{"compound": "orthorhombic ScFeCo2Sb2", "space_group": "Pmn21", "method": "DFT (r2SCAN)", "electronic density of states near the Fermi level (within about 0.4 eV) [states/eV per atom]": 0.458, "spin polarization around the Fermi energy [%]": 42.36, "highest spin magnetic moment among all atomic sites [μB]": 3.087}
{"compound": "trigonal TaAlN2", "space_group": "P3m1", "system": "(11-20) slab, 6.2 Å film", "method": "DFT-PBEsol", "calculated energy band gap [eV]": 0.4}